Relaxed structures from a DFT study of a free-standing (100) film of 8 cation layers cut from tetragonal (P42/nmc) HfO2; indexed on a 3.6 × 3.6 × 5.2 Å cell, at -1.5% biaxial strain, bare

They can include metastable forms, forms that only their symmetry keeps from distorting, and reference structures, such as a clean host or a free molecule. Many lattices were held, and may come from another functional. Learned potentials proposed many of the starting structures, and made any amorphous part.

A film (16 Hf and 32 O atoms), relaxed in r2SCAN+rVV10:
48
Lattice="5.0797 0 0 0 7.0236 0 0 0 28.1" pbc="T T F"
O 3.339 5.136 6.994
O 1.248 1.568 7.392
O 3.648 1.723 7.614
Hf 2.504 3.487 7.777
O 1.104 5.238 7.84
Hf 2.49 6.86 7.766
Hf 5.075 1.649 9.02
O 3.882 6.712 9.252
O 3.85 3.662 9.377
O 1.306 3.211 9.473
O 1.374 0.14 9.59
Hf 0.264 5.188 9.618
O 4.235 1.578 11.008
O 1.786 5.134 10.967
Hf 2.863 3.446 11.272
Hf 2.779 6.981 11.265
O 4.222 5.381 11.454
O 1.807 1.786 11.674
Hf 0.239 1.739 12.94
O 4.057 3.342 12.925
O 1.405 6.737 12.916
O 3.921 0.17 13.244
O 1.445 3.718 13.275
Hf 0.01 5.211 13.33
Hf 2.521 0.066 14.769
O 1.085 1.559 14.825
O 3.689 5.108 14.855
O 3.552 1.935 15.176
Hf 2.292 3.538 15.159
O 1.126 5.564 15.184
O 0.724 3.492 16.425
O 3.388 6.919 16.645
Hf 4.747 1.831 16.828
Hf 4.831 5.32 16.835
O 0.744 0.143 17.133
O 3.375 3.7 17.091
Hf 2.267 0.089 18.481
O 1.156 5.136 18.51
O 1.225 2.067 18.626
O 3.761 1.615 18.723
O 3.728 5.589 18.848
Hf 2.536 3.628 19.08
O 1.426 0.039 20.26
Hf 0.027 1.789 20.323
Hf 0.041 5.44 20.334
O 3.963 3.554 20.486
O 1.283 3.709 20.709
O 4.272 0.14 21.106
